Formula  Symmetry  Case  Functional  Remark  Result
the gas-phase protolysis WF6 + H2O2 → W(OOH)F5 + HF  -  -  CCSD(T)//ωB97X-D3(BJ)  the same calculation in ωB97M-V missed its lab check on activation energies; its basis overbinds saddles with such heavy atoms, so the barrier is probably too low  ΔH‡(298 K) relative to separated reactants on the singlet surface 72.2 kJ/mol
gas-phase reaction AlMe(OH)2 → AlMe(OH) + OH  -  -  ωB97M(2)//PBE0-D3(BJ)  not checked against measurements  bond dissociation enthalpy at 298 K 542.0 kJ/mol
BN  F-43m  Si on B's site, charge +1, no free-carrier scattering, 1e20 defects/cm³  PBEsol (partly with r2SCAN force constants) + T-matrix and Boltzmann transport  the same calculation in r2SCAN missed its lab check on dopants that give free carriers  κ_lat at 300 K with the defects modeled as pure mass disorder 552 W m⁻¹ K⁻¹
model 4 of the SiO2/Si(001) interface  -  O atom (bonded to 3 Si at 1.71 to 1.81 Å; 1.7 Å from the defect's centre; 2.8 Å into the amorphous SiO2 from the interface) at a Si dangling bond (backed by three O) (charge +1; 3.4 Å into the amorphous SiO2 from the interface) in a stack  r2SCAN ΔSCF on HSE06 geometries  atoms' shifts narrowly missed their lab check; one small model of the interface  EB − ⟨EB⟩ for O 1s (average taken inside the amorphous SiO2 without the defect) 2.52 eV
gas-phase dissociation Al(tBu)Cl2⁻ → AlCl2⁻ + tBu  -  -  ωB97M-V//ωB97X-D3(BJ)  not checked against measurements  0 K dissociation energy 1.52 eV
reaction Ru(C6H6)(chd)(g) + 16 Al(CH3)2Cl(g) → RuAl2(s) + 6 AlH(CH3)2(g) + 8 Al(CH3)Cl2(g) + 2 C6H6(g) + C2H2(g) + 10 CH3(g)  -  chd: 1,3-cyclohexadiene  rev-vdW-DF2  this method missed its lab check, putting depositions too far uphill  ZPE-uncorrected reaction energy (electronic energies only) 22.17 eV; thermodynamic driving force as ΔG of reaction at 200 °C, each gas at 1 bar 14.25 eV; thermodynamic driving force as ΔG of reaction at 300 °C, each gas at 1 bar 12.95 eV; thermodynamic driving force as ΔG of reaction at 400 °C, each gas at 1 bar 11.64 eV
gallium phosphide  F-43m, No. 216  tensile axis ∥ [111], all other σij = 0  DFT (r2SCAN)  -  volume strain εV in tension at ε = 1% 0.7 %; volume strain εV in tension at ε = 2.5% 1.7 %; volume strain εV in tension at ε = 5% 3.5 %; volume strain εV in tension at ε = 7.5% 5.3 %; volume strain εV in tension at ε = 10% 7.4 %; volume strain εV in tension at ε = 12.5% 9.6 %
H2 precursor or reactant on an unpassivated β-Ga2O3(010) surface  -  coverage 0.73 per nm², reacted: split into H (on Ga) and H (on O), 1 H-H bond opened  ωB97M-V//r2SCAN+rVV10  the surface is metastable, as it has a lower form; other products may be lower  reactive chemisorption energy, gas-phase reference (negative = exothermic) -1.11 eV
InAs:S (F-43m, N_S = 6.6×10²⁰ cm⁻³, 3.7% of As sites)  -  non-SOC calculation, ordered array of charge-neutral dopants, undoped r2SCAN+rVV10 cell parameters  HSE06 on r2SCAN geometries  this method missed its lab check; the sampled k-points may miss some valleys  optical effective mass of electrons m*_opt 0.239 m_e; bare plasma energy 1.95 eV
pseudomorphic Fe on Pt(100)  -  -  r2SCAN+rVV10  -  lattice mismatch strain with respect to the film's own bcc (100) (positive for a film in tension) -2.8 %
c-silicon  -  boron–zinc defect pair (B_{Si}–Zn_{Si}), overall spin moment 0 μB when the defect charge is -1, 1 μB when it is -2  HISS  the pair isn't bound at some charges; such barriers missed their lab check, and real ones can be far lower  classical activation energy for electron capture at charge -1, from the CC diagram 0.01 eV; ΔEb for e⁻ capture (Marcus), initial charge state -1 0.00 eV
amorphous SiO2 with 4.1×10¹⁴ OH/cm²  -  reaction O-H* + SiH2(NHtBu)2 → O-SiH2(NHtBu)* + tBuNH2 (first ligand exchange), A = 1.45 nm² per surface cell  ωB97M-V//r2SCAN+rVV10  not checked against measurements; one patch of a glass that a learned potential made  energy of adsorption before reaction, with negative values for bound states -1.26 eV; E_rxn (separated products vs. separated reactants) -0.90 eV; overall reaction energy at the best site found, separated reactants to separated products -1.33 eV; reaction energy from separated reactants to adsorbed products, before desorption -1.50 eV; energy of desorption of the gaseous product 0.61 eV